Simulation summary

Calculations on W3Au (Pm-3n) (+1.6% uniaxial strain along [111], other dimensions held) with SevenNet-l3i5 (machine-learned potential) yield an E_strain of 3.651 meV per atom and a stress along the uniaxial loading direction (positive for tension) of 4.359 GPa.
With r²SCAN, we obtain for TiPt2Al (#123) (-3% biaxial strain in the (001) plane) (remark: doubtful) an E_strain of 18.77 meV per atom.
With SevenNet-l3i5 (machine-learned potential), we obtain for NiCr2SnO6 (#146) (+1.5% biaxial strain in the (11-20) plane, other dimensions held) an E_strain of 5.738 meV per atom and a mean in-plane normal stress in the tension-positive convention of 5.485 GPa.
With GGA-PBEsol, we obtain for TaMnCoAl (F-43m) (+2.4% biaxial strain in the (110) plane) an E_strain of 18.57 meV per atom and a mean in-plane normal stress in the tension-positive convention of 9.383 GPa.
With N12, we obtain for chalcopyrite ZnSnAs2 (#122) (+0.75% biaxial strain in the (001) plane) an E_strain of 0.663 meV per atom and a mean in-plane normal stress in the tension-positive convention of 0.646 GPa.
Calculations on Pt7Ge (#225) (-2% uniaxial strain along [110]) with PET-OMat-S (machine-learned potential) yield an E_strain of 2.656 meV per atom and a stress along the uniaxial loading direction (positive for tension) of -3.092 GPa.
With r²SCAN, we obtain for Lu5Se4S (I4/mmm) (-3% biaxial strain in the (001) plane) (remark: doubtful) an E_strain of 26.85 meV per atom.
With r²SCAN, we obtain for Ir2SnPb7 (#8) (+1.5% biaxial strain in the (001) plane, other dimensions held) (remark: doubtful) an E_strain of 5.638 meV per atom.
With Stillinger-Weber (force field), we obtain for zinc-blende CdSe (F-43m) (+2.25% uniaxial strain along [111], other dimensions held) an E_strain of 4.332 meV per atom and a stress along the uniaxial loading direction (positive for tension) of 2.204 GPa.
Calculations on rhombohedral LaGaO3 (#167) (+1.8% shear strain between [0001] and [1-100]) with OFR2 yield an E_strain of 1.242 meV per atom and a shear stress component of 1.387 GPa.
With PET-MAD-S 1.6 (machine-learned potential), we obtain for Ta4AuC2As (#187) (-1.6% biaxial strain in the (0001) plane) an E_strain of 4.895 meV per atom and a mean in-plane normal stress in the tension-positive convention of -3.410 GPa.
Calculations on Nb3MoRu2 (#123) (+1.5% uniaxial strain along [001]) with LDA yield an E_strain of 2.937 meV per atom and a stress along the uniaxial loading direction (positive for tension) of 3.946 GPa.